* Mo1 Pd1 Se4 in P2/m: r2SCAN+rVV10 density ρ 6.782 g/cm^3, ⟨dNN⟩ 2.525 Å, lattice parameter a 5.600 Å, lattice parameter b 3.513 Å, unit-cell edge length c 6.453 Å, angle between the a and c axes of the conventional cell 91.82 °
* Al10 Nb1 Ti1 in R3̄: r2SCAN near-Fermi-level density of states (DOS, window half-width ≈ 0.4 eV) 0.437 states/eV per atom
* Ag4Pd in Ccce, on the lattice of Ag4In: TPSS calculated band-gap energy 0.00 eV
* Al5 As5 In2 Sb2 in R3m: PBEsol lowest zone-center optical phonon frequency (negative if imaginary) 22.95 cm-1